Calculated properties

At the transition-state theory on rev-vdW-DF2//r2SCAN+rVV10 level, the reaction MoF6 → MoF4* + F* + F* at a full inhibitor layer of aniline (bound by aniline → C6H6N* + ½ H2; 2.6 per nm²) on clean Mo(110) surface (1.54 nm² cell, gas at 10 Pa) (remark: not checked against measurements; each molecule is taken to wait as the bound ion; the adsorbed precursor is ionized, so this holds only at about one per cell; the inhibitors move aside, over an unknown barrier; with estimated vibrations) shows an Arrhenius activation energy of the surface reaction starting from the adsorbed state at 400 °C of 1.35 eV, a log10 of the forward rate constant from the adsorbed state (s⁻¹) at 400 °C of 2.2 and a log10 of forward reaction events per site per second at 400 °C, disregarding the reverse reaction of 2.1.

At the transition-state theory on r2SCAN+rVV10 level, the reaction Ru(EtCp)2 → C14H17Ru* + H* (by C-H scission; Ru(EtCp)2 = bis(ethylcyclopentadienyl)ruthenium) at a full inhibitor layer of butyl(dimethylamino)dimethylsilane (bound by SiMe2(nBu)(NMe2) → SiC8H20N* + ½ H2; 1.9 per nm²), less one molecule per cell, on clean Ru(0001) surface (1.57 nm² cell, gas at 10 Pa) (remark: not checked against measurements; an unconfirmed saddle; the inhibitors move aside, over an unknown barrier; with estimated vibrations) shows an Arrhenius activation energy of the surface reaction starting from the adsorbed state at 250 °C of 0.77 eV, a log10(ν / s⁻¹) of the reaction out of the adsorbed state at 250 °C of 13.1, a log10 of the forward rate constant from the adsorbed state (s⁻¹) at 250 °C of 5.7, a log10 of the backward rate constant (s⁻¹) at 250 °C of -12.4 and a log10 of the reactive sticking coefficient at 250 °C of -1.3.

At the transition-state theory on r2SCAN+rVV10 level, the reaction [C4H9S]* + MoCl5 → Cl* + [C4H9S]MoCl4 at a full inhibitor layer of butanethiol (bound by BuSH + OH* → C4H9S* + H2O; 3.8 per nm²) on amorphous-like RuO₂ layer on Ru(0001) with 3.8 surface OH per nm² (modelling Ru's native oxide) (1.57 nm² cell, gas at 10 Pa) (remark: not checked against measurements; an unconfirmed saddle; one patch of a glass that a learned potential made; the adsorbed precursor is ionized, so this holds only at about one per cell; with estimated vibrations) shows an Arrhenius activation energy of the surface reaction starting from the adsorbed state at 400 °C of 0.38 eV, a log10(ν / s⁻¹) of the reaction out of the adsorbed state at 400 °C of 11.0 and a log10 of the forward rate constant from the adsorbed state (s⁻¹) at 400 °C of 8.2.

According to transition-state theory on ωB97M-V//r2SCAN+rVV10, the reaction O-H* + HfCp(NMe2)3 → O-Hf(C5H5)(NMe2)2* + HNMe2 (HfCp(NMe2)3 = (cyclopentadienyl)tris(dimethylamido)hafnium) on α-cristobalite SiO₂(101) surface with a single-silanol density of 4.9 nm⁻² (1.63 nm² cell, gas at 10 Pa) (remark: r2SCAN+rVV10 missed its lab check on sticking probabilities; a lower path may exist) has an Arrhenius activation energy of the surface reaction starting from the adsorbed state at 250 °C of 0.10 eV, a log10 of the forward rate constant from the adsorbed state (s⁻¹) at 250 °C of 11.8, a log10 of the backward rate constant (s⁻¹) at 250 °C of 3.0 and a log10 of the reactive sticking coefficient at 250 °C of 0.0.

According to transition-state theory on rev-vdW-DF2//r2SCAN+rVV10, the reaction O-H* + Ru(tmm)(CO)3 → O-Ru(CO)3(tmm·H)* (Ru(tmm)(CO)3 = tricarbonyl(trimethylenemethane)ruthenium) at a full inhibitor layer of ethanol (bound by EtOH + OH* → C2H5O* + H2O; 3.4 per nm²) on amorphous MoO3 with 4.1 OH per nm² (a model of molybdenum's native oxide) (1.46 nm² cell, gas at 10 Pa) (remark: not checked against measurements; from a constrained structure, not a true saddle; one patch of a glass that a learned potential made; with estimated vibrations) has an Arrhenius activation energy of the surface reaction starting from the adsorbed state at 250 °C of 0.70 eV, a log10 of the forward rate constant from the adsorbed state (s⁻¹) at 250 °C of 6.4, a log10 of the backward rate constant (s⁻¹) at 250 °C of 3.4 and a log10 of forward reaction events per site per second at 250 °C, disregarding the reverse reaction of -2.5.

According to transition-state theory on optB88-vdW//r2SCAN+rVV10, the reaction [C2H6N]* + MoO2Cl2 → Cl* + [C2H6N]MoO2Cl at a full inhibitor layer of (dimethylamino)trimethylsilane (bound by SiMe3(NMe2) + F* → C2H6N* + SiC3H9F; 2.5 per nm²) on HfO₂ (amorphous, 6.7 surface F per nm²) (1.19 nm² cell, gas at 10 Pa) (remark: not checked against measurements; from a constrained structure, not a true saddle; one patch of a glass that a learned potential made; the slab has a lower form; with estimated vibrations) has an Arrhenius activation energy of the surface reaction starting from the adsorbed state at 400 °C of 1.20 eV, a log10 of the forward rate constant from the adsorbed state (s⁻¹) at 400 °C of 4.3, a log10 of the backward rate constant (s⁻¹) at 400 °C of 12.2 and a log10 of the reactive sticking coefficient at 400 °C of -5.3.

According to transition-state theory on optB88-vdW//r2SCAN+rVV10, the reaction Ru(PhEt)* + H2 → Ru(PhEt)(H2) (which leaves the surface, with the co-reactant's H-H bond parted) on amorphous Si3N4 with 4.3 NH2 and 4.3 NH per nm², carrying the product of Ru(PhEt)(Et-chd) → Ru(PhEt)* + Et-chd (1.16 nm² cell, gas at 10 Pa) (remark: not checked against measurements; a higher saddle may lie on the way; a lower path may exist; a spin crossing wasn't calculated; an upper limit; includes a rearrangement of the surface; its edge-sharing tetrahedra may be unusually reactive; its electronic state is in doubt; one patch of a glass that a learned potential made; the precursor's own reaction is doubtful; the reference surface relaxed to a lower form; the slab has a lower form; the surface rearranged as it relaxed) has an Arrhenius activation energy of the surface reaction starting from the adsorbed state at 250 °C of 0.33 eV and a log10 of the forward rate constant from the adsorbed state (s⁻¹) at 250 °C of 7.6.

At the transition-state theory on rev-vdW-DF2//r2SCAN+rVV10 level, the reaction [C4H9S]* + HfCpCl3 → Cl* + [C4H9S]Hf(C5H5)Cl2 (HfCpCl3 = trichloro(cyclopentadienyl)hafnium) at a full inhibitor layer of butanethiol (bound by BuSH → C4H9S* + ½ H2; 6.1 per nm²) on bare W(110) (1.48 nm² cell, gas at 10 Pa) (remark: not checked against measurements; an inhibitor lifts off the surface, over an unknown barrier; from a constrained structure, not a true saddle; includes a rearrangement of the surface; the top may be a constrained point on the way into the layer; with estimated vibrations) shows an Arrhenius activation energy of the surface reaction starting from the adsorbed state at 250 °C of 2.78 eV, a log10 of the forward rate constant from the adsorbed state (s⁻¹) at 250 °C of -14.6 and a log10 of the reactive sticking coefficient at 250 °C of -30.7.

According to transition-state theory on rev-vdW-DF2//r2SCAN+rVV10, the reaction C6H9* + H2O → hexyne + OH* at a full inhibitor layer of 3-hexyne (bound by hexyne → C6H9* + H*; 2.6 per nm²) on clean C54-TiSi₂(001) surface (1.57 nm² cell, gas at 10 Pa) (remark: r2SCAN+rVV10 missed its lab check on layers' densities and losses; the slab has a lower form; with estimated vibrations) has an Arrhenius activation energy of the surface reaction starting from the adsorbed state at 250 °C of 0.17 eV, a log10 of the forward rate constant from the adsorbed state (s⁻¹) at 250 °C of 10.1, a log10 of the backward rate constant (s⁻¹) at 250 °C of 5.6, an Arrhenius desorption energy E_des of the gaseous product, T = 250 °C of 1.59 eV, a log10 k_des (k_des in s⁻¹) for the gaseous product at 250 °C of 4.1 and a log10 of the reactive sticking coefficient at 250 °C of -6.1.

According to transition-state theory on rev-vdW-DF2//r2SCAN+rVV10, the reaction C8H18O3P* + H2O → OctPO3H2 + OH* at a full inhibitor layer of octylphosphonic acid (bound by OctPO3H2 → PC8H18O3* + ½ H2; 5.4 per nm²) on clean Cu(111) surface (1.48 nm² cell, gas at 10 Pa) (remark: r2SCAN+rVV10 missed its lab check on layers' densities and losses; a higher saddle may lie on the way; an unconfirmed saddle; includes a rearrangement of the surface; other bonds change too; with estimated vibrations) has an Arrhenius activation energy of the surface reaction starting from the adsorbed state at 250 °C of 0.48 eV and a log10 of the forward rate constant from the adsorbed state (s⁻¹) at 250 °C of 7.9.

At the transition-state theory on optB88-vdW//r2SCAN+rVV10 level, the reaction C5H9O2* + H2 → tBuCOOH + H* at a full inhibitor layer of pivalic acid (bound by tBuCOOH → C5H9O2* + ½ H2; 3.9 per nm²) on bare TiN(100) (1.78 nm² cell, gas at 10 Pa) (remark: r2SCAN+rVV10 missed its lab check on layers' densities and losses; a higher saddle may lie on the way; the reference surface relaxed to a lower form) shows an Arrhenius activation energy of the surface reaction starting from the adsorbed state at 250 °C of 1.97 eV, a log10 of the forward rate constant from the adsorbed state (s⁻¹) at 250 °C of -7.1, a log10 of the backward rate constant (s⁻¹) at 250 °C of 12.8 and a log10 of the reactive sticking coefficient at 250 °C of -20.4.

At the transition-state theory on rev-vdW-DF2//r2SCAN+rVV10 level, the reaction HfCp2Cl2 → Hf(C5H5)2Cl* + Cl* (HfCp2Cl2 = dichlorobis(cyclopentadienyl)hafnium) on distorted bare cubic TaN(100) surface (1.54 nm² cell, gas at 10 Pa) (remark: this method missed its lab check on sticking probabilities; a structure isn't fully relaxed; its electronic state is in doubt; the ideal slab's distortion is peculiar to this cell) shows an Arrhenius activation energy of the surface reaction starting from the adsorbed state at 250 °C of 0.31 eV, a log10 of the forward rate constant from the adsorbed state (s⁻¹) at 250 °C of 9.6, a log10 of the backward rate constant (s⁻¹) at 250 °C of 7.5 and a log10 of forward reaction events per site per second at 250 °C, disregarding the reverse reaction of 4.1.

At the transition-state theory on rev-vdW-DF2//r2SCAN+rVV10 level, the reaction Ru(tmm)(CO)3 → Ru(tmm)(CO)2* + CO (Ru(tmm)(CO)3 = tricarbonyl(trimethylenemethane)ruthenium) on 2×1 reconstruction of Si(100) with one NH₂ and one H coadsorbed on each dimer and NH₂ at the same end of every dimer in a row (1.18 nm² cell, gas at 10 Pa) (remark: this method missed its lab check on sticking probabilities) shows an Arrhenius activation energy of the surface reaction starting from the adsorbed state at 250 °C of 1.66 eV, a log10 of the forward rate constant from the adsorbed state (s⁻¹) at 250 °C of -2.9, a log10 of the backward rate constant (s⁻¹) at 250 °C of 4.9 and a log10 of the reactive sticking coefficient at 250 °C of -16.5.

According to transition-state theory on HSE06-D3(BJ)//r2SCAN+rVV10, the reaction O-H* + MoO2(acac)2 → O-MoO2(acac)* + Hacac (MoO2(acac)2 = bis(acetylacetonato)dioxomolybdenum) at a full inhibitor layer of (dimethylamino)trimethylsilane (bound by SiMe3(NMe2) + H* → SiC3H9* + C2H7N; 2.7 per nm²) on amorphous Al₂O₃ surface bearing 7.2 OH groups per nm² (1.11 nm² cell, gas at 10 Pa) (remark: not checked against measurements; from a constrained structure, not a true saddle; one patch of a glass that a learned potential made; the slab has a lower form; the true top may be higher; with estimated vibrations) has an Arrhenius activation energy of the surface reaction starting from the adsorbed state at 250 °C of 1.62 eV, a log10 of the forward rate constant from the adsorbed state (s⁻¹) at 250 °C of -5.5, a log10 of the backward rate constant (s⁻¹) at 250 °C of -1.4 and a log10 of the reactive sticking coefficient at 250 °C of -15.5.

According to transition-state theory on ωB97M-V//r2SCAN+rVV10, the reaction O-H* + Hf(NMe2)4 → O-Hf(NMe2)3* + HNMe2 (Hf(NMe2)4 = tetrakis(dimethylamido)hafnium) on hydroxylated hexagonal La2O3(0001), with 10.0 OH per nm² (1.20 nm² cell, gas at 10 Pa) (remark: r2SCAN+rVV10 missed its lab check on sticking probabilities; a lower path may exist; includes a rearrangement of the surface; other bonds change too; the slab has a lower form; the surface has many forms, and lower ones may exist) has an Arrhenius activation energy of the surface reaction starting from the adsorbed state at 250 °C of 0.40 eV and a log10 of the forward rate constant from the adsorbed state (s⁻¹) at 250 °C of 9.1.

According to transition-state theory on rev-vdW-DF2//r2SCAN+rVV10, the reaction SiCl4 → SiCl3* + Cl* (opening one of the surface's Si-Ge bonds) on Si₀.₅Ge₀.₅(100)-(2×1) with the dangling bond of each dimer atom saturated by one Cl (1.22 nm² cell, gas at 10 Pa) (remark: this method missed its lab check on sticking probabilities; one random arrangement of the alloy) has an Arrhenius activation energy of the surface reaction starting from the adsorbed state at 250 °C of 2.81 eV, a log10 of the forward rate constant from the adsorbed state (s⁻¹) at 250 °C of -14.9, a log10 of the backward rate constant (s⁻¹) at 250 °C of 1.1 and a log10 of forward reaction events per site per second at 250 °C, disregarding the reverse reaction of -24.9.